Calculated properties

Calculations on Mg5CdTeS2Se3 [Pmm2] with revTPSS yield an orientationally averaged effective hole mass (harmonic average) of 0.393 m₀.